First-principles data

crystal & symmetry & case & method & remark & result \\
\hline
single Al adatom on a free-standing pristine 1H-WS₂ monolayer & - & at the highest point of the minimum-energy path through the sheet & r²SCAN+rVV10 & - & energy penalty for distorting the sheet 5.10 eV \\
monoclinic Bi1 Sb1 Te3 & No. 10 & substitutional Zr on the Bi site, ordered phase of the alloy & DD-RSH-CAM & - & nearest-neighbour Zr–Te distance, charge state +1 2.92 angstrom; zirconium displacement from the lattice site in the +1 charge state 0.23 angstrom \\
the gas-phase ion-pair formation e⁻ + SnMe2(vinyl) → SnMe2⁺ + C2H3⁻ + e⁻ & - & - & PBE0-D3(BJ)//ωB97X-D3(BJ) & not checked against measurements & thermochemical onset at 0 K 9.07 eV \\
wurtzite-type AlN with gadolinium substituted on 33.3% of the cation sites & - & unstressed, one Al₃₂Gd₁₆N₄₈ SQS, +P to −P along the lowest unconstrained path located, 48 f.u. switched & DFT (LDA) & not checked against measurements & polarisation switching barrier 29.6 meV per formula unit \\
CH₃N(CH₂)CH₂CH₂N(CH₃)CH₃(ads) → CH₃N(CH₂)CH₂CHN(CH₃)CH₃(ads) + H(ads) on CoSi(100) with mixed Co/Si termination & - & - & r²SCAN+rVV10//rev-vdW-DF2 & not checked against measurements; the slab's lower magnetic state isn't used & reaction energy at infinite separation of the adsorbed species 0.10 eV \\
amorphous-phase InGaZnO₄ & - & O atom (bonded to 2 In, 1 Ga and 1 Zn; 3.82 Å from the defect) at interstitial H (charge -1; as a hydroxyl; nearest metals Ga at 2.5 Å, In at 2.6 Å, Zn at 2.8 Å, Zn at 2.9 Å and In at 3.1 Å) & DFT-r2SCAN & such values missed their lab check; a learned potential made the glass; it may ionize in a larger cell; metals trap two of the electrons, and in HSE06 such forms are almost never as stable as charge +1 & ¹⁷O quadrupole coupling constant (C_Q) -2.72 MHz; η (EFG) 0.37 \\
the gas-phase reaction CHBr3 → CBr3 + H & - & - & a collision-limit estimate on PBE0-D3(BJ) & not checked against measurements & common logarithm of an upper bound on the high-pressure-limit rate constant in s⁻¹ at 200 °C -24.2; common logarithm of an upper bound on the high-pressure-limit rate constant in s⁻¹ at 300 °C -17.0; common logarithm of an upper bound on the high-pressure-limit rate constant in s⁻¹ at 400 °C -11.9 \\
gas-phase reaction HfCp2Cl2 + Si(O)(OSiH3)2 → Hf(OSi(OSiH3)2(cyclo[CHCHCHCHCH]))CpCl2 & - & second reactant: a molecular model of a silanone, which is an Si=O; surface modeled: silica & PW6B95-D3(BJ)//ωB97X-D3(BJ) & not checked against measurements & enthalpy of the singlet transition state relative to the separated reactants at 298 K 48.9 kJ/mol \\
the gas-phase reaction VEt4 + NH3 → VEt3(NH2) + C2H6 & - & - & PBE0-D3(BJ) & not checked against measurements; the barrier from the reactants' complex may be much higher & enthalpy of activation, ΔH‡, at T = 298 K for a single step, with separated reactants as the zero of enthalpy 64.0 kJ/mol; entropy of activation at 298 K and 1 bar (elementary step, from separated reactants) -167 J/(mol K) \\
c-In₂O₃ & - & substitutional F on the O site, μi = μi(pure element) for every species & DFT-HSE06 & not checked against measurements & energy of defect formation with the Fermi level at the gap centre -2.36 eV; ground-state defect charge for EF − EV = Eg/2 1 e; defect formation energy of the +1 charge state for EF at the valence band edge -3.66 eV \\
a-HfO₂/a-InGaZn₄O₇ stack & - & O atom (bonded to 2 Zn at 1.99 to 2.04 Å and 2 In at 2.22 to 2.29 Å; 6.0 Å into the amorphous InGaZn4O7 from the interface) in a stack & r²SCAN ΔSCF on HSE06 geometries & atoms' shifts narrowly missed their lab check; one small model of the interface & O 1s core-level shift with respect to the mean binding energy in the a-InGaZn₄O₇ interior -0.47 eV \\
InP (F-43m) with Cd replacing 3.7% of the In atoms (7.3×10²⁰ cm⁻³) & - & periodically repeated neutral impurity, at the pure host's r2SCAN+rVV10 lattice constants, SOC not included & TASK on r²SCAN geometries & not checked against measurements & VBM shift upon doping, with host-core alignment 0.106 eV; spectral weight PKm(k) of the valence band edge state 94 %; fraction of the valence band edge state on cadmium 3.2 %; conduction-band shift ΔEc relative to the undoped crystal, aligned at the host cores 0.062 eV; unfolded weight at the conduction band edge Ec 97 %; Cd-projected weight of the conduction-band edge 0.5 % \\
wurtzite-type AlN with zinc substituted on 4.17% and zirconium on 4.17% of the cation sites & - & no applied stress, one SQS realization with cell contents Al₄₄Zn₂Zr₂N₄₈ & DFT-HSE06 & not checked against measurements & lattice constant a 3.135 angstrom; lattice constant c 4.991 angstrom \\
adsorbate-free Mo (110) facet & - & Si atom (in SiH; bonded to H, and to 4 Mo of the surface) of reacted SiHCl3 (split into SiH (on Mo) and 3 × Cl (on Mo)), at a coverage of 0.89/nm² & PBEsol ΔSCF on r²SCAN+rVV10 geometries & its lab check passed, but had no case like this; other products may be lower & Si 2p3/2 binding energy (referenced to the Fermi level, calibrated to one measured line) 98.91 eV \\
[Fe(H₂O)₆]³⁺(aq) + C₃H₆NO₂⁻(aq) ⇌ [Fe(C₃H₇NO₂)(OH)(H₂O)₄]²⁺(aq) + H₂O & - & ligand, in any protonation state: L-alaninate & LC-ωPBE-D3(BJ)/SMD//B3LYP-D4 with no outer waters & the same calculation in ωB97M-V/SMD missed its lab check; the method's mean absolute error on like measurements is 8.8 log units & log stability constant (log₁₀ K) at 25 °C 25.1 \\
zincite (ZnO) & - & defect pair of a missing O atom and a missing O atom, total spin moment of 1 μB in the +3 charge state and 0 μB in the +2 charge state & DFT-HSE06 & one charge is never the lowest (negative U); the pair isn't bound at some charges; such values missed their lab check & full width at half maximum of the emission band at 0 K for electron capture at charge +3 0.36 eV \\